Calculated properties

According to MACE-MPA-0 (machine-learned potential), the neutral point defect Sᵢ in CdS (I-4m2) (in-plane strain: +2% biaxial, plane: (001), cell size: 32 atoms, μ_Cd at the Cd-rich limit) has an energy of formation of 2.67 eV. According to PBE+D3(BJ), Al₂Ba₃Si₂ (Immm) has a computed E_gap of 0.00 eV.